Calculated properties

When unstrained CdS (sphalerite, F-43m) is measured, the band gap is 2.42 eV (298 K). According to revPBE, hexagonal cadmium sulfide (No. 186) (+1% (101̄0) biaxial strain) has a computed band-gap energy of 1.12 eV.

According to SevenNet-l3i5 (machine-learned potential), rhombohedral PbCdSiTe₄ (No. 160) has an enthalpy of formation of -0.11 eV atom⁻¹.

According to HSE06, monoclinic SbS₂ (No. 15) has a computed minimum direct energy gap of 1.308 eV.

At the PBE+U level, monoclinic Li₃Cr₂NiO₆ (No. 12) shows an a-axis length of 12.87 Å, a cell parameter along the b axis of 2.941 Å, a c-axis lattice parameter of 5.879 Å and a lattice parameter β (conventional cell) of 103.2 deg.

At the PET-OMat-S (machine-learned potential) level, rhombohedral Pb₅SSe₂Te₂ (No. 160) ((0001)-plane biaxial strain: +2.4%, cell clamped out of plane) shows an E_strained − E_unstrained of 10.79 meV/atom and an average of the two in-plane principal stresses (tension taken as positive) of 2.147 GPa.

According to r²SCAN, MgZn3SSe3 (Pm) (-1% biaxial strain in the (001) plane) has a cell volume per atom of 22.5 A^3/atom.

At the PET-OMat-S (machine-learned potential) level, tetragonal Ti₃W₂Al₁₁ (No. 99) (-2.4% uniaxial deformation along [110], cell otherwise fixed) shows an E_strained − E_unstrained of 7.968 meV/atom and a stress along the uniaxial loading direction (positive for tension) of -7.111 GPa.

According to r²SCAN, orthorhombic SnSi₁₁ (No. 21) (lattice fixed to that of GeSi₁₁) has a mean nearest-neighbour (NN) spacing of 2.464 Å and a mean distance d_avg of the 6 nearest atoms from the Sn site of 2.724 Å.

At the SevenNet-l3i5 (machine-learned potential) level, rhombohedral Li₄In₂PbSn (No. 166) shows an enthalpy of formation of -0.30 eV atom⁻¹.

According to rSCAN, tetragonal Ca₂ScNbO₆ (No. 123) (remark: doubtful: it includes the strain energy of another functional's geometry) has an enthalpy of formation of -3.22 eV atom⁻¹.

At the PBE level, hexagonal MgY₂Te₄ (No. 187) (remark: doubtful) shows a static dielectric constant of 14.3.

At the PBE+D3(BJ) level, orthorhombic B₄N₃As (No. 44) shows a DOS near EF (about ±0.2 eV) of 0.057 states/eV per atom.